Simulation summary

| formula | symmetry | case | functional | remark | result |
|---|---|---|---|---|---|
| substitutional nitrogen impurity (N_O) in an amorphous oxide of In and Zn in the atomic ratio 1:1 | - | at an O site originally bonded to Zn at 1.96 Å, In at 2.02 Å, In at 2.14 Å | DD-PBE0 | a learned potential made the glass; not checked against measurements, and a related check on crystals missed; a single hole may be bound too weakly; one site in one model | transition level below conduction band (+1/0) 0.79 eV; transition level below conduction band (0/-1) 0.42 eV; transition level above valence band (+1/0) 1.97 eV; transition level above valence band (0/-1) 2.34 eV |
| gas-phase dissociative electron attachment e⁻ + Ir(acac)(CO)2 → Ir(CO)2⁻ + acac | - | acac: acetylacetonato | PBE0-D3(BJ)//ωB97X-D3(BJ) | not checked against measurements | thermochemical threshold energy at 0 K 2.48 eV |
| baddeleyite-type HfO2 | - | oxygen-vacancy-assisted migration of oxygen-site nitrogen, path: the lowest for long-range travel along one line, charge -1 | DFT (r2SCAN) | a rival form or path lies close; not checked against measurements | migration barrier at a hydrostatic volume change of -1.5% 3.230 eV; migration barrier at a hydrostatic volume change of +1.5% 3.284 eV; migration barrier at -2% biaxial strain in the (001) plane 3.233 eV; migration barrier at +2% biaxial strain in the (001) plane 3.227 eV; migration barrier at -1% strain under uniaxial stress along [100] 3.248 eV; migration barrier at +1% strain under uniaxial stress along [100] 3.259 eV |
| the reaction CH2C(O)CHCCH* → CH2C(O)CHC* + CH* on Mo(110) | - | - | optB88-vdW//rev-vdW-DF2 | the same calculation in rev-vdW-DF2 missed its lab check | activation barrier from the adsorbed reactant 0.95 eV |
| InGaZnO4 quenched into the amorphous state at 270 K ps⁻¹ | - | In atom (with a share of the trapped electrons; neighbours O at 2.09, 2.14, 2.15 and 2.44 Å; nearest metal In at 2.86 Å; 2.17 Å from the defect) at an O vacancy (charge 0; the missing O was bonded to 2 In and 1 Ga; nearest metals In at 1.0 Å, In at 2.2 Å, Ga at 2.9 Å, Ga at 3.4 Å and Zn at 3.7 Å) | DFT (r2SCAN) | a learned potential made the glass; the structure isn't a minimum in HSE06 | gain of s electrons in the atom's sphere (relative to the same atom without the defect) 0.10 |
| α-cristobalite SiO2(101) with 2.4 OSiMe3 and 2.4 OH per nm² | - | surface Si atom (bonded to O and 2 C, and to F of the adsorbate; 1.5 Å below the adsorbate-free surface's top heavy atom) beside reacted F2 (split into F (on Si) and CH3F (with CH3 from the slab, with no bond to the surface)), coverage 0.61 per nm² | r²SCAN ΔSCF on r²SCAN+rVV10 geometries | its lab check passed, but had no case like this; one of several forms of this termination; other products may be lower | core-level Si 2p3/2 binding energy (from the vacuum level of the adsorbate-free surface, calibrated to one measured line) 106.95 eV; core-level Si 2p3/2 binding-energy shift (relative to the substrate's own line) -0.90 eV; initial-state part of the Si 2p3/2 shift (relative to the substrate's own line) -0.91 eV; final-state (screening) part of the Si 2p3/2 shift (relative to the substrate's own line) 0.01 eV |
| the Al vacancy on Al-terminated D513 Cu2Al3(0001) | - | top atoms shifted to the lowest form found in the cut's own cell | DFT-PBEsol | the same calculation in r2SCAN missed its lab check on pure metals' adatoms; this form of the face wouldn't be stable in equilibrium | migration barrier 0.71 eV; activation energy of diffusion, formation plus migration (stoichiometric crystal at 300 °C) 1.77 eV |
| amorphous Ta2O5 with 4.7 OH per nm² | - | reaction SiMe2(NMe2)2 → SiMe2(NMe2)* + NMe2* (SiMe2(NMe2)2 = bis(dimethylamino)dimethylsilane), 1.27 nm² cell, gas at 10 Pa | transition-state theory on rev-vdW-DF2//r²SCAN+rVV10 | this method missed its lab check on sticking probabilities; one patch of a glass that a learned potential made; the slab has a lower form; with estimated vibrations | log10 of the rate constant of the reaction from the adsorbed state in s⁻¹ (250 °C) 3.8 |
| clean ruthenium (0001) surface | - | reaction Hf(NMe2)4 → C8H23HfN4* + H* (by C-H scission; Hf(NMe2)4 = tetrakis(dimethylamido)hafnium), 1.01 nm² cell, gas at 10 Pa | transition-state theory on r²SCAN+rVV10 | this method missed its lab check on sticking probabilities; crowded by its periodic images | Arrhenius activation energy of the reaction from the adsorbed state (250 °C) 0.32 eV; log10 of the prefactor of the reaction from the adsorbed state in s⁻¹ (250 °C) 13.1; log10 of the rate constant of the reaction from the adsorbed state in s⁻¹ (250 °C) 10.1; log10 of the reverse rate constant in s⁻¹ (250 °C) 3.9; log10 of the reaction probability per collision (250 °C) 0.0 |
| otherwise hydrogen-terminated Si(110) surface | - | reaction SiH3Cl(g) → SiH3* + Cl* (dissociative adsorption) at two top atoms that surface each other across a trough (bare Si and bare Si), 1.25 nm² cell | transition-state theory on rev-vdW-DF2//r²SCAN+rVV10 | r2SCAN+rVV10 missed its lab check on barriers | log10 of the rate of crossing the barrier in s⁻¹ (from the gas at 1 Torr, per free site, 400 °C) 2.4; log10 of the rate of crossing the barrier in s⁻¹ (from the gas at 1 Torr, per free site, 600 °C) 2.6; log10 of the rate of crossing the barrier in s⁻¹ (from the gas at 1 Torr, per free site, 800 °C) 2.7; log10 of the rate of crossing the barrier in s⁻¹ (from the gas at 1 Torr, per free site, 1000 °C) 2.8; log10 of the rate constant of crossing the barrier in s⁻¹ (from the adsorbed state, 400 °C) 10.6; log10 of the rate constant of crossing the barrier in s⁻¹ (from the adsorbed state, 600 °C) 10.9 |
| TaP | I4_1md, #109 | [100](010) slip, between atomic planes 1.66 Å apart | PBEsol on r²SCAN geometries | not checked against measurements | unstable stacking fault energy (relaxed only along the normal) 2909 mJ/m² |
| amorphous In-Zn-O with In:Zn = 1:2 | - | Zn atom (bonded to 4 O; 3.70 Å from the defect) at an O vacancy holding one H (charge +1; as H on metal; the missing O was bonded to 3 In and 1 Zn; nearest metals Zn at 2.1 Å, In at 2.1 Å, In at 2.6 Å, In at 3.1 Å and In at 3.2 Å) | DFT (r2SCAN) | not checked against measurements; a learned potential made the glass; without the cell's charged background, about 0.2 eV higher per unit of positive charge; with the core hole its sign may differ | initial-state Zn 1s binding-energy shift (relative to its element's mean in the defect-free film) -0.03 eV; initial-state Zn 1s binding-energy shift (relative to the same atom without the defect) 0.00 eV |